Simulation summary

r2SCAN gives Y₂ScGaN₄ [R-3m, rhombohedral] ([1-100] axis strained by -4.5%, remaining dimensions unchanged) (remark: doubtful) a me* of 0.32 mₑ.
LDA predicts that Pb₂SSe [R3m, rhombohedral] has a me* of 0.49 mₑ.